DFT results

## Ta3MoGeP3 (space group Amm2)
GGA-PBEsol results
electronic DOS in a window of about ±0.2 eV centered on the Fermi energy: 0.239 states/eV per atom
arithmetic mean of the Voigt and Reuss shear moduli: 116.8 GPa
E_Hill: 294.8 GPa
Voigt-Reuss-Hill Poisson ratio ν_VRH: 0.262
longitudinal acoustic velocity (polycrystalline average): 5.800 km/s
transverse sound velocity vt of the polycrystalline aggregate: 3.296 km/s

## In6Al2O (space group Fm-3m)
TM results
electronic DOS in a window of about ±0.2 eV centered on the Fermi energy: 0.449 states/eV per atom

## CoAlGe (space group P4/nmm)
HSE results
electronic DOS in a window of about ±0.2 eV centered on the Fermi energy: 0.250 states/eV per atom
spin polarization near EF: 3.37 %
arithmetic mean of the Voigt and Reuss shear moduli: 79.07 GPa
E_Hill: 197.0 GPa
single-crystal elastic constant C11: 235.7 GPa
single-crystal elastic constant C12: 40.72 GPa

## YTaB4 (space group P6/mmm), on the lattice of YVB4
r²SCAN results
electronic DOS in a window of about ±0.2 eV centered on the Fermi energy: 0.137 states/eV per atom
direction-averaged Drude plasma frequency: 4.806 eV
unscreened plasma energy in the basal plane: 5.253 eV
Drude plasma frequency for light polarized along c: 3.755 eV
direction-averaged ρλ: 18.01 10⁻¹⁶ Ω m²
ab-plane ρ × λ: 15.03 10⁻¹⁶ Ω m²

## D022 NbPd3 (space group I4/mmm), [110]–[001] shear strain: +3.6%
r²SCAN results
electronic DOS in a window of about ±0.2 eV centered on the Fermi energy: 0.451 states/eV per atom
average Fermi velocity: 4.748 10⁵ m/s
elastic strain energy: 6.951 meV/atom
shear stress component: 4.058 GPa

## Zr3VN2 (space group Amm2)
GGA-PBEsol results
electronic DOS in a window of about ±0.2 eV centered on the Fermi energy: 0.547 states/eV per atom
direction-averaged Drude plasma frequency: 3.116 eV
direction-averaged ρλ: 17.35 10⁻¹⁶ Ω m²

## TaW5 (space group P-3m1)
r²SCAN results
electronic DOS in a window of about ±0.2 eV centered on the Fermi energy: 0.323 states/eV per atom
direction-averaged Drude plasma frequency: 6.881 eV
unscreened plasma energy in the basal plane: 7.008 eV
Drude plasma frequency for light polarized along c: 6.620 eV
direction-averaged ρλ: 10.11 10⁻¹⁶ Ω m²
ab-plane ρ × λ: 9.869 10⁻¹⁶ Ω m²

## ZrSnS3Te (space group P3m1)
HSE results
electronic DOS in a window of about ±0.2 eV centered on the Fermi energy: 0.104 states/eV per atom

## TiPdGe (space group P-62m)
LDA results
electronic DOS in a window of about ±0.2 eV centered on the Fermi energy: 0.574 states/eV per atom

## TiNb2C2 (space group Immm)
LDA results
electronic DOS in a window of about ±0.2 eV centered on the Fermi energy: 0.489 states/eV per atom

## Ta3W (space group P2/m)
M06-SX results
electronic DOS in a window of about ±0.2 eV centered on the Fermi energy: 0.651 states/eV per atom
average Fermi velocity: 6.778 10⁵ m/s

## LaScIr (space group P4/nmm)
GGA-PBEsol results
electronic DOS in a window of about ±0.2 eV centered on the Fermi energy: 1.139 states/eV per atom
single-crystal elastic constant C11: 109.3 GPa
single-crystal elastic constant C12: 71.83 GPa
single-crystal elastic constant C13: 79.11 GPa
single-crystal elastic constant C33: 135.0 GPa
single-crystal elastic constant C44: -6.26 GPa

## Cu3WAs2 (space group P-4m2), in the unit cell of CrCu3As2
LDA results
electronic DOS in a window of about ±0.2 eV centered on the Fermi energy: 0.274 states/eV per atom

## Hf2CoN (space group Cmcm), -1.6% axial strain in the [010] direction
GGA-PBEsol results
electronic DOS in a window of about ±0.2 eV centered on the Fermi energy: 0.692 states/eV per atom
elastic strain energy: 2.902 meV/atom
uniaxial tensile stress (negative in compression): -4.170 GPa

## Zr2CoIr3In2 (space group C222), +3% biaxial strain in the (010) plane, other dimensions held
r2SCAN+rVV10 results
electronic DOS in a window of about ±0.2 eV centered on the Fermi energy: 0.350 states/eV per atom
elastic strain energy: 37.85 meV/atom
mean biaxial stress (tension positive): 11.28 GPa

## Sr2Cd3O5 (space group Cmmm)
r2SCAN+rVV10 results
electronic DOS in a window of about ±0.2 eV centered on the Fermi energy: 0.100 states/eV per atom

## Zr3PtGa5 (space group P-62m)
HSE results
electronic DOS in a window of about ±0.2 eV centered on the Fermi energy: 0.451 states/eV per atom

## Cs2RbWF6 (space group Fm-3m)
EV93 results
electronic DOS in a window of about ±0.2 eV centered on the Fermi energy: 1.644 states/eV per atom

## B2 VRu (space group Pm-3m), +3% biaxial strain in the (110) plane
rev-vdW-DF2 results
electronic DOS in a window of about ±0.2 eV centered on the Fermi energy: 1.844 states/eV per atom
average Fermi velocity: 2.742 10⁵ m/s
elastic strain energy: 26.03 meV/atom
mean biaxial stress (tension positive): 9.471 GPa

## Nb6AlSn (space group Pm-3)
r2SCAN+SOC results
electronic DOS in a window of about ±0.2 eV centered on the Fermi energy: 1.351 states/eV per atom

## CdTlSbTe (space group R3m)
GGA-PBEsol results
electronic DOS in a window of about ±0.2 eV centered on the Fermi energy: 0.044 states/eV per atom

## HfNb2N (space group P4/nmm), +3% biaxial strain in the (001) plane
OFR2 results
remark: doubtful: the average over energy may be far from the value at the Fermi level itself, and can even change the other way
electronic DOS in a window of about ±0.2 eV centered on the Fermi energy: 0.653 states/eV per atom

## WMnAl (space group I4mm), in the unit cell of CrMnAl
HISS results
electronic DOS in a window of about ±0.2 eV centered on the Fermi energy: 0.256 states/eV per atom
average Fermi velocity: 4.486 10⁵ m/s

## Sr (space group Im-3m)
HSE results
electronic DOS in a window of about ±0.2 eV centered on the Fermi energy: 1.483 states/eV per atom
average Fermi velocity: 3.531 10⁵ m/s

## TaRuCo (space group P63/mmc), -1.5% axial strain in the [0001] direction
v2-sregTM results
electronic DOS in a window of about ±0.2 eV centered on the Fermi energy: 0.636 states/eV per atom

## Rh3Cu (space group P4/mmm)
GGA-PBEsol results
electronic DOS in a window of about ±0.2 eV centered on the Fermi energy: 1.009 states/eV per atom
arithmetic mean of the Voigt and Reuss shear moduli: 127.2 GPa
E_Hill: 326.6 GPa
single-crystal elastic constant C11: 448.5 GPa
single-crystal elastic constant C12: 133.4 GPa
single-crystal elastic constant C13: 198.6 GPa

## NiCo2Si2 (space group P3m1)
r2SCAN+rVV10 results
electronic DOS in a window of about ±0.2 eV centered on the Fermi energy: 0.696 states/eV per atom

## Heusler MnCo2Ge
optB88-vdW+SOC results
electronic DOS in a window of about ±0.2 eV centered on the Fermi energy: 0.306 states/eV per atom
largest single-site spin moment (m_max): 2.996 μB
largest magnitude of the atomic orbital moment μL: 0.029 μB
measured: ordered moment 3.6 μB (L21, for Mn)

## IrAg7 (space group Fm-3m), biaxially strained by +1.5% in the (001) plane
WC results
electronic DOS in a window of about ±0.2 eV centered on the Fermi energy: 0.412 states/eV per atom

## CuIr3 (space group Cmmm), -1.2% axial strain in the [100] direction
optB88-vdW results
electronic DOS in a window of about ±0.2 eV centered on the Fermi energy: 1.544 states/eV per atom
average Fermi velocity: 3.235 10⁵ m/s
elastic strain energy: 1.926 meV/atom
uniaxial tensile stress (negative in compression): -3.929 GPa

## Ti4C2SbAs (space group P-6m2), in the unit cell of Sc4C2SbAs
r²SCAN results
electronic DOS in a window of about ±0.2 eV centered on the Fermi energy: 0.568 states/eV per atom

## PdCu (space group C2/m)
r2SCAN+D3(BJ) results
electronic DOS in a window of about ±0.2 eV centered on the Fermi energy: 0.452 states/eV per atom
average Fermi velocity: 4.968 10⁵ m/s